First-principles data

intermetallic LiLaBi₂ [P4/nmm], (100)-oriented surface, t_film = 9.1 Å; PBEsol+D3(BJ) (remark: doubtful: it includes the strain energy of another functional's geometry); surface formation energy: 1.4 J m⁻²
Cd₃Se₂Te [P3m1], (112̄0)-oriented surface, t_film = 4.5 Å; DFT-LDA (remark: doubtful: it includes the strain energy of another functional's geometry); surface formation energy: 0.3 J m⁻²
AgGaNBr [R3m], (11-20) surface, 10.0 Å film; r2SCAN+D3(BJ)-ATM+SOC (remark: doubtful: it includes the strain energy of another functional's geometry); surface formation energy: 0.4 J m⁻²
SbAs [R3m], (112̄0)-oriented surface, t_film = 10.1 Å; DFT (PBEsol); surface formation energy: 0.5 J m⁻²
zinc-blende CdTe [F4̄3m], (110)-oriented surface, t_film = 4.7 Å; DFT (PBE); surface formation energy: 0.2 J m⁻²
SrAgAs [P63/mmc], (11-20) surface, 8.9 Å film; PET-OMat-S+D3(BJ) (machine-learned potential); surface formation energy: 1.1 J m⁻²
In₄AlP₄As [R3m], (112̄0)-oriented surface, t_film = 8.3 Å; DFT (PBEsol); surface formation energy: 0.6 J m⁻²
calcium boride (CaB₆) [Pm3̄m], (110)-oriented surface, t_film = 14.7 Å; PET-OMat-S+D3(BJ) (machine-learned potential); surface formation energy: 3.2 J m⁻²